Calculated properties

titanium dioxide (anatase), +1% uniaxial strain along [110], other dimensions held / GGA-PBE / calculated direct gap E_g,dir: 2.354 eV; vs measured: unstrained TiO2 (anatase, I41/amd): smallest direct gap 3.5 eV
Al4C2Sn (R3m) / PET-MAD-S 1.6 (machine-learned potential) / E_form: 0.05 eV per atom
CuPt-ordered In2AsSb (R3m), -0.8% biaxial strain in the (11-20) plane / GGA-PBEsol (remark: doubtful) / density of states N(E) averaged over approximately E_F ± 0.2 eV: 0.034 states/eV per atom
Li2TaVO6 (R3) / GGA-PBE / calculated E_g: 2.44 eV
sodium tetrathiostannate (P-42_1c), -1% uniaxial strain along [110] / PET-OMAD-S (machine-learned potential) / strain energy: 0.263 meV atom⁻¹ / σ (uniaxial, tension positive): -0.356 GPa
hexagonal close-packed tantalum / optB88-vdW / density of states N(E) averaged over approximately E_F ± 0.2 eV: 1.282 states/eV per atom / mean magnitude of the group velocity on the Fermi surface: 4.912 10⁵ m/s
CdZnSn2O6 (R3), R3 order with 50% unlike pairs / GGA-PBEsol / D_calc: 6.958 g/cm³ / average nearest-neighbor distance: 2.040 angstrom / cell parameter a: 5.437 angstrom / lattice constant c: 28.60 angstrom
ZnGeAl (P4mm) / GGA-PBEsol / V/N: 17.4 Å³ per atom